First-principles data

* trigonal InGeCrF6 [P3], +0.75% strain applied along the [11-20] axis: TASK highest spin magnetic moment among all atomic sites 3.059 Bohr magnetons
* rhombohedral thallium cobalt fluoride TlCoF6 [R-3]: r2SCAN+rVV10 highest spin magnetic moment among all atomic sites 3.190 Bohr magnetons
* monoclinic H4CrO2Br2 [C2/m]: DFT-PBEsol highest spin magnetic moment among all atomic sites 3.191 Bohr magnetons
* orthorhombic copper metasilicate (CuSiO3) [Pmma], +1% biaxial strain in (001), no Poisson relaxation: DFT (LDA) (remark: not the ground state) highest spin magnetic moment among all atomic sites 0.640 Bohr magnetons